Simulation summary

Ge(110) surface covered with adsorbed hydrogen, reaction GeH2(g) + H* → GeH3* (insertion in a surface bond) at a surface Ge atom, 1.36 nm² cell
functional: r2SCAN+rVV10
d(Ge–Ge) at the TS (bond formed): 2.73 angstrom
transition-state interatomic distance of the Ge–H bond made in the reaction: 1.56 angstrom
d(Ge–H) at the TS (bond cleaved): 2.21 angstrom
lower bound on the magnitude of the imaginary frequency at the transition state: 345 cm^-1